1. Si dangling bond (backed by three O) with B in place of the Si near the interface of SiO2 on Si0.75Ge0.25(001) strained to Si, 3.6 Å into the a-SiO2 from interface 2: HISS (remark: one site in one model; shallow levels aren't counted) sole stable charge state within the Si0.75Ge0.25 band gap 0.00 e
2. V_O carrying 2 extra H atoms near the interface of HfO2/SiO2 on a Si0.75Ge0.25(001) substrate strained to Si, 2.8 Å inside the amorphous SiO2 layer, measured from interface 1 with the upper (001) face of Si0.75Ge0.25: HSE (remark: one site in one model; shallow levels aren't counted) sole stable charge state within the Si0.75Ge0.25 band gap 0.00 e
3. B on Si's site near the interface of pseudomorphic Si0.75Ge0.25 on Si(001), d = 2.0 Å into Si from interface 1, 4 bonded Si neighbours: r²SCAN (remark: one site in one model; shallow levels aren't counted) sole stable charge state within the Si0.75Ge0.25 band gap -1 e